- ordered Pb₂Si₀.₅Ge₂.₅ (space group Cm): PET-OMat-S (machine-learned potential) volume per atom 30.3 Å³ per atom
- BaYCuSe3 (space group Cmcm): PBEsol0 frequency of the lowest Γ-point optical mode (negative values denote imaginary frequencies) 50.58 cm^-1
- ZrHfLu₂N₂O₄ (space group C2): r²SCAN+D3(BJ) electron band mass 0.60 m₀
- ZrHfS₃Se (space group Pm): rVV10 calculated band-gap energy 0.71 eV